DFT results

According to HSE06 hybrid DFT, Ti3Mo3AgAl (R3) has a V/N of 15.8 Å3/atom.
At the rSCAN level, MgTiPdIn (F-43m, #216) shows a V/N of 17.7 Å3/atom.